{"formula": "parallel CdI₂ homobilayer with the stacking sequence AbC BcA", "case": "sites labeled bottom to top, uppercase for anions and lowercase for cations", "xc": "r2SCAN+rVV10", "remark": "not checked against measurements", "VB maximum at 0.18 of the Γ-to-M segment (upper vacuum level set to zero) [eV]": -6.590, "fraction of the VBM state localized on layer 1 from the bottom [%]": 50, "fraction of the VBM state localized on layer 2 from the bottom [%]": 50, "E_CBM(M) − E_vac (top side) [eV]": -3.922, "CBM weight on layer 1 from the bottom [%]": 50, "CBM weight on layer 2 from the bottom [%]": 50}
{"formula": "1L MgBr₂ on 1L ZrSe₂ with parallel alignment and AbC-AbC stacking order", "case": "stacking order: bottom → top, anions: uppercase, in-plane lattices: strained to match", "xc": "rev-vdW-DF2 with spin-orbit coupling", "remark": "not checked against measurements", "energy of the valence band top at the Gamma point measured from the vacuum level above [eV]": -5.507, "fraction of the VBM state localized on layer 1 from the bottom [%]": 100, "fraction of the VBM state localized on layer 2 from the bottom [%]": 0.00, "E_CBM(M) − E_vac (top side) [eV]": -5.177, "CBM weight on layer 1 from the bottom [%]": 100, "CBM weight on layer 2 from the bottom [%]": 0.00}
{"formula": "AbbA CaB-stacked ZrSSe/GaSe heterobilayer with ZrSSe on top, ordered S-Zr-Se from the bottom", "case": "stacking order: bottom → top, anions: uppercase, in-plane lattices: strained to match", "xc": "LDA", "remark": "not checked against measurements", "valence band maximum with respect to the top-surface vacuum level [eV]": -5.978, "E_CBM − E_vac (top side) [eV]": -5.471}
{"formula": "a bilayer of ZrSSe (S-Zr-Se from the bottom) in AbC BcA stacking", "case": "sites lettered from the bottom, anions in capitals", "xc": "r2SCAN+rVV10", "remark": "not checked against measurements", "energy of the valence band top at the Gamma point measured from the vacuum level above [eV]": -6.262, "fraction of the VBM state localized on layer 1 from the bottom [%]": 8, "fraction of the VBM state localized on layer 2 from the bottom [%]": 92, "E_CBM(M) − E_vac (top side) [eV]": -5.367, "CBM weight on layer 1 from the bottom [%]": 70, "CBM weight on layer 2 from the bottom [%]": 30}
{"formula": "a bilayer of SnSSe (S-Sn-Se from the bottom) in AbC AcB stacking", "case": "sites lettered from the bottom, anions in capitals", "xc": "optB86b-vdW", "remark": "not checked against measurements", "valence band maximum with respect to the top-surface vacuum level [eV]": -5.889, "E_CBM − E_vac (top side) [eV]": -5.303}
{"formula": "ZrSe₂ monolayer supported on a polar α-In₂Se₃-like Al₂Se₃ monolayer", "case": "1×1 ZrSe₂ on the tetrahedral side of a 1×1 polar layer strained to match, P toward ZrSe₂", "xc": "rev-vdW-DF2", "remark": "not checked against measurements; rough, as the gap is nearly or fully closed", "valence band maximum with respect to the top-surface vacuum level [eV]": -5.359, "E_CBM − E_vac (top side) [eV]": -5.363}
{"formula": "α-In₂Se₃-type single layer of AlGaS₂Se whose five atomic planes run S, Al, Se, Ga, S from the bottom up", "case": "relaxed from a polar starting structure with the fourfold-coordinated metal at the bottom and the sixfold-coordinated one on top", "xc": "HSE06 on r2SCAN+rVV10 geometries", "remark": "not checked against measurements; another form is lower than the polar one", "VB maximum at 0.08 of the Γ-to-M segment (upper vacuum level set to zero) [eV]": -6.755, "E_CBM(M) − E_vac (top side) [eV]": -4.979}
{"formula": "4-layer GaSe with AbbA CaaC AbbA BccB stacking", "case": "sites labeled bottom to top, uppercase for anions and lowercase for cations", "xc": "HSE06 on r2SCAN+rVV10 geometries", "remark": "not checked against measurements", "VB maximum at 0.08 of the Γ-to-M segment (upper vacuum level set to zero) [eV]": -5.742, "fraction of the VBM state localized on layer 1 from the bottom [%]": 13, "fraction of the VBM state localized on layer 2 from the bottom [%]": 35, "fraction of the VBM state localized on layer 3 from the bottom [%]": 37, "fraction of the VBM state localized on layer 4 from the bottom [%]": 14, "conduction band minimum at Γ relative to the top vacuum level [eV]": -3.618}
{"formula": "bilayer of GaSe-type Ga2SSe (S-Ga-Ga-Se from the bottom) on SnS2 in AbC AccA stacking", "case": "stacking order: bottom → top, anions: uppercase, in-plane lattices: strained to match", "xc": "HSE06 on r2SCAN+rVV10 geometries", "remark": "not checked against measurements", "vacuum-aligned VBM (upper-side vacuum as zero, at 0.21 of the Γ-to-K path) [eV]": -6.380, "fraction of the VBM state localized on layer 1 from the bottom [%]": 7, "fraction of the VBM state localized on layer 2 from the bottom [%]": 93, "E_CBM(M) − E_vac (top side) [eV]": -4.723, "CBM weight on layer 1 from the bottom [%]": 98, "CBM weight on layer 2 from the bottom [%]": 2}
{"formula": "an SnS-type monolayer of SiGeTe2 (Si and Te above, Ge and Te below)", "case": "relaxed from a polar start", "xc": "PBEsol", "remark": "not checked against measurements; another form is lower than the polar one", "valence band maximum with respect to the top-surface vacuum level [eV]": -3.912, "E_CBM − E_vac (top side) [eV]": -3.505}
{"formula": "5-layer stack of H-MoTe2 in AbA BcB CaC BcB CaC stacking", "case": "sites labeled bottom to top, uppercase for anions and lowercase for cations", "xc": "r2SCAN+rVV10", "remark": "not checked against measurements", "energy of the valence band top at the Gamma point measured from the vacuum level above [eV]": -5.015, "fraction of the VBM state localized on layer 1 from the bottom [%]": 2, "fraction of the VBM state localized on layer 2 from the bottom [%]": 20, "fraction of the VBM state localized on layer 3 from the bottom [%]": 45, "fraction of the VBM state localized on layer 4 from the bottom [%]": 28, "fraction of the VBM state localized on layer 5 from the bottom [%]": 5}
{"formula": "monolayer GaSe-type InS on a polar α-In₂Se₃-type In₂S₃ monolayer", "case": "InS in the GaSe structure on the sixfold side of the polar layer, whose dipole points away from it, 1×1 on 1×1 cells, polar layer strained to fit", "xc": "HSE06 on r2SCAN+rVV10 geometries", "remark": "not checked against measurements", "vacuum-aligned VBM (upper-side vacuum as zero, at 0.29 of the Γ-to-K path) [eV]": -6.858, "fraction of the VBM state localized on layer 1 from the bottom [%]": 10, "fraction of the VBM state localized on layer 2 from the bottom [%]": 90, "conduction band minimum at Γ relative to the top vacuum level [eV]": -5.587, "CBM weight on layer 1 from the bottom [%]": 96, "CBM weight on layer 2 from the bottom [%]": 4}
{"formula": "SnS₂ monolayer supported on a polar α-In₂Se₃-like Al₂Se₃ monolayer", "case": "1×1 SnS₂ on the tetrahedral side of a 1×1 polar layer strained to match, P toward SnS₂", "xc": "HSE06 on r2SCAN+rVV10 geometries", "remark": "not checked against measurements; rough, as the gap is nearly or fully closed", "VB maximum at 0.17 of the Γ-to-M segment (upper vacuum level set to zero) [eV]": -4.925, "fraction of the VBM state localized on layer 1 from the bottom [%]": 100, "fraction of the VBM state localized on layer 2 from the bottom [%]": 0.00, "E_CBM(M) − E_vac (top side) [eV]": -4.938, "CBM weight on layer 1 from the bottom [%]": 2, "CBM weight on layer 2 from the bottom [%]": 98}
{"formula": "5-layer stack of InSe in AbbA BccB CaaC BccB AbbA stacking", "case": "sites labeled bottom to top, uppercase for anions and lowercase for cations", "xc": "rev-vdW-DF2 with spin-orbit coupling", "remark": "not checked against measurements", "vacuum-aligned VBM (upper-side vacuum as zero, at 0.12 of the Γ-to-K path) [eV]": -5.557, "fraction of the VBM state localized on layer 1 from the bottom [%]": 12, "fraction of the VBM state localized on layer 2 from the bottom [%]": 24, "fraction of the VBM state localized on layer 3 from the bottom [%]": 29, "fraction of the VBM state localized on layer 4 from the bottom [%]": 24, "fraction of the VBM state localized on layer 5 from the bottom [%]": 12}
{"formula": "6-layer stack of BN in Ab Bc Ca Bc Ab Bc stacking", "case": "sites labeled bottom to top, uppercase for anions and lowercase for cations", "xc": "rev-vdW-DF2", "remark": "not checked against measurements", "valence band maximum with respect to the top-surface vacuum level [eV]": -5.905, "E_CBM − E_vac (top side) [eV]": -1.805}
{"formula": "ML SiSe (structure type: SnS)", "case": "structural relaxation initialized in a polar state", "xc": "r2SCAN+rVV10", "remark": "not checked against measurements; another form is lower than the polar one", "energy of the valence band top at the Gamma point measured from the vacuum level above [eV]": -5.301, "conduction band edge at a fraction 0.78 of the path from Γ to Y with respect to the vacuum level above the slab [eV]": -3.803}